First-principles data

## methylated a-SiO2 (SiOCH model) with 2.8 Si-CH3 and 1.4 OH per nm², reaction C10H23Si* + H2 → C10H24Si + H* at a full inhibitor layer of (dimethylamino)dimethyl(octyl)silane (bound by SiMe2(nOct)(NMe2) + H* → SiC10H23* + C2H7N; 0.7 per nm²), lateral cell area: 1.45 nm²
HSE06-D3(BJ)//r²SCAN+rVV10 results
remark: r2SCAN+rVV10 missed its lab check on layers' densities and losses; crowded by its periodic images; one patch of a glass that a learned potential made; the slab may have a lower form
ETS − EIS, with the adsorbed state as initial state (IS): 2.64 eV
apparent barrier (transition state vs. separated reactants): 2.54 eV

## clean W(110) surface, MoCl5 adsorbed on a full inhibitor layer of butanal (bound by butanal → C4H7O* + ½ H2; 4.0 per nm²), less one molecule per cell,, lateral cell area: 1.48 nm²
r²SCAN+rVV10 results
remark: the inhibitors move aside, over an unknown barrier
shortest Cl–W distance between the molecule and the surface (Cl in the molecule, W in the surface): 2.43 Å
shortest Mo–W distance between the molecule and the surface (Mo in the molecule, W in the surface): 2.60 Å
height of the precursor Mo atom above the topmost heavy atom of the undisturbed layer: -2.4 Å
net Bader charge of the adsorbed molecule: -1.64 e